Hf₂ZrCr₂N₅ (space group R3m, No. 160) was studied in MACE-MPA-0 (machine-learned potential), where its formation enthalpy equals -1.23 eV/atom.
Within LDA, SnGeSSe (space group Pmc21) is found to have a formation enthalpy of -0.37 eV/atom.
WTi₃Si₂Ta₂ (space group Pm, No. 6) was studied in revTPSS (remark: doubtful: it includes the strain energy of another functional's geometry), where its formation enthalpy equals -0.25 eV/atom.
YPSe₂Te₂ (space group P-6m2, No. 187) was studied in r²SCAN+SOC (remark: doubtful: it includes the strain energy of another functional's geometry), where its formation enthalpy equals -0.52 eV/atom.